We ran MACE-MPA-0 (machine-learned potential) on the point defect Vac_Cs^{0} in tetragonal CsTlClI [P4mm] (32-atom cell, from the pure elements) and found that its formation energy is 2.9 eV.
When the point defect Ge_i^{0} in cubic germanium nitride [I-43d] (28-atom cell, Ge-rich) is calculated with PET-OMat-S+D3(BJ) (machine-learned potential), the formation energy is 7.3 eV.
When the point defect Vac_O^{0} (site 2 of 4) in monoclinic HfSi3O8 [C2] (24-atom cell, from the pure elements) is calculated with DFT-PBE (remark: doubtful: it includes the strain energy of another functional's geometry), the formation energy is 5.1 eV.
When the point defect Vac_S^{0} (site 2 of 3) in trigonal ZrSnS3Se [P3m1] (24-atom cell, from the pure elements) is calculated with PBE+D3(BJ), the formation energy is 3.9 eV.
We ran DFT-r2SCAN on the point defect W_Se^{0} (site 1 of 3) in trigonal NbWSe3Te [P3m1] (24-atom cell, from the pure elements) (remark: doubtful: it includes the strain energy of another functional's geometry) and found that its formation energy is 5.5 eV.
We ran SevenNet-l3i5 (machine-learned potential) on the point defect Zr_V^{0} in C15 ZrV2 (24-atom cell, V-rich) and found that its formation energy is 0.6 eV.
We ran SevenNet-l3i5 (machine-learned potential) on the point defect Li_i^{0} in orthorhombic MgLiN [Imm2] (under -2.4% of biaxial strain in the (110) plane, 24-atom cell, from the pure elements) and found that its formation energy is 1.4 eV.
We ran DFT-r2SCAN on the point defect N_i^{0} in monoclinic ordered Ge0.5Si2.5N4 [Pm] (28-atom cell, from the pure elements) (remark: doubtful: it includes the strain energy of another functional's geometry) and found that its formation energy is 5.0 eV.
We ran SevenNet-l3i5 (machine-learned potential) on a neutral B vacancy in GaBP2 [R3m] (28-atom cell, from the pure elements) and found that its formation energy is -0.8 eV.
We ran MACE-MPA-0 (machine-learned potential) on the point defect Mn_Al^{0} in C38-type manganese aluminum germanide (24-atom cell, from the pure elements) and found that its formation energy is 0.8 eV.
We ran r²SCAN+D3(BJ) on the point defect Vac_Cu^{0} in orthorhombic RbThCuS3 [Cmcm] (36-atom cell, from the pure elements) (remark: doubtful: it includes the strain energy of another functional's geometry) and found that its formation energy is 1.5 eV.
When the point defect H_i^{0} in tetragonal calcium oxide [I4/mmm] (under +3% of biaxial strain in the (001) plane, 32-atom cell, O-rich) is calculated with PBEsol+D3(BJ) (remark: doubtful: it includes the strain energy of another functional's geometry), the formation energy is 2.3 eV.
We ran DFT-PBE on the point defect Vac_Ge^{0} (site 2 of 2) in monoclinic Ge2SiN4 [Cc] (28-atom cell, from the pure elements) and found that its formation energy is 7.6 eV.
We ran PBE+D3(BJ) on the point defect Vac_Ge^{0} (4-fold site) in rhombohedral ordered Ge1.5Si1.5N4 [R-3m] (28-atom cell, from the pure elements) (remark: doubtful: it includes the strain energy of another functional's geometry) and found that its formation energy is 8.3 eV.
When the point defect Vac_Ge^{0} (site 4 of 4) in monoclinic ordered Sn0.125Ge0.4375Si0.4375 [C2] (32-atom cell, from the pure elements) is calculated with r²SCAN+rVV10 (remark: doubtful: it includes the strain energy of another functional's geometry), the formation energy is 2.5 eV.
We ran PET-MAD-S 1.6 (machine-learned potential) on a neutral Nb vacancy in A15 Nb3Sn [Pm-3n] (32-atom cell, Sn-rich) and found that its formation energy is 2.4 eV.
We ran PET-MAD-S 1.6 (machine-learned potential) on the point defect Vac_Ti^{0} in orthorhombic TiWAl4 [Amm2] (36-atom cell, from the pure elements) and found that its formation energy is 2.2 eV.
We ran MACE-MPA-0 (machine-learned potential) on the point defect Al_i^{0} in triclinic GaAl2AsSb2 [P1] (24-atom cell, from the pure elements) and found that its formation energy is 1.4 eV.
We ran PET-MAD-S 1.6 (machine-learned potential) on the point defect Vac_Ag^{0} (7-fold site) in rhombohedral BaAg4Sb2 [R-3m] (28-atom cell, from the pure elements) and found that its formation energy is 0.4 eV.
We ran DFT-r2SCAN on the point defect Vac_O^{0} in cubic cuprous oxide [Pn-3m] (24-atom cell, O-rich) (remark: doubtful: it includes the strain energy of another functional's geometry) and found that its formation energy is 2.9 eV.
When the point defect Se_i^{0} in tetragonal ordered CdSe0.5Te0.5 [P-4m2] (under +2% of biaxial strain in the (001) plane, 32-atom cell, from the pure elements) is calculated with PBE+D3(BJ) (remark: doubtful: it includes the strain energy of another functional's geometry), the formation energy is 1.0 eV.
We ran MACE-MPA-0 (machine-learned potential) on the point defect Vac_Sn^{0} (site 3 of 4) in monoclinic ordered Sn0.8Ge0.2S0.6Te0.4 [Cm] (30-atom cell, from the pure elements) and found that its formation energy is 0.1 eV.
We ran SevenNet-l3i5 (machine-learned potential) on a neutral K-on-Cs antisite in CsK3Cl4 [Pm-3m] (32-atom cell, from the pure elements) and found that its formation energy is -0.3 eV.
We ran DFT-r2SCAN on a neutral H interstitial in Hf6C5 [C2/m] (33-atom cell, C-rich) and found that its formation energy is -0.7 eV.